Simulation summary

r²SCAN+U predicts that SrGe2VO6 (C2) has a V/N of 13.3 Å³/atom.